Sc4Ge2C (I4/mmm) by PBEsol → density 4.32 g/cm³, energy above competing phases 23 meV/atom, states at Fermi level 0.11 per eV per atom
RbGd2CuSe4 (Cmcm) by r2SCAN → density 6.00 g/cm³, energy above competing phases -31 meV/atom, cohesive energy 4.59 eV/atom
ordered Ca4Hf0.125Ti0.875N4 (P1) by r2SCANh → density 3.28 g/cm³, energy above competing phases 2 meV/atom
HgCo15(CO3)16 (R-3) by r2SCAN+U → density 4.45 g/cm³, energy above competing phases 5 meV/atom
rutile SnO2 (P42/mnm) by r2SCAN+rVV10 → density 6.94 g/cm³, energy above competing phases -544 meV/atom, cohesive energy 4.96 eV/atom [measured: density = 6.95 g/cm³ (cassiterite, single crystal), cohesive energy = 4.7372 eV per atom (tetragonal, 0 K)]
BaLa8CoSi6O26 (P3) by r2SCAN+U → density 5.41 g/cm³, energy above competing phases 9 meV/atom
Cd3TeS2 (Fdd2) by r2SCAN+rVV10 → density 5.25 g/cm³, energy above competing phases 23 meV/atom, cohesive energy 2.78 eV/atom
Y2MgS4 (Pnma) by r2SCAN → density 3.17 g/cm³, energy above competing phases 23 meV/atom, cohesive energy 5.29 eV/atom [measured: density = 3.64 g/cm³ (α, Yb3S4 type, low-temperature modification, X-ray)]
V3MoO6 (R3) by r2SCAN → density 5.57 g/cm³, energy above competing phases 35 meV/atom, cohesive energy 6.10 eV/atom
Rb2SnSb2Se6 (P-3) by r2SCAN → density 4.62 g/cm³, energy above competing phases 3 meV/atom, cohesive energy 2.99 eV/atom
CsBF4 (Pnma) by r2SCAN+rVV10 → density 3.60 g/cm³, energy above competing phases -229 meV/atom, cohesive energy 5.06 eV/atom [measured: density = 3.305 g/cm³ (barite type)]
Cu3GaO6 (C2/m) by r2SCAN → density 5.34 g/cm³, cohesive energy 3.97 eV/atom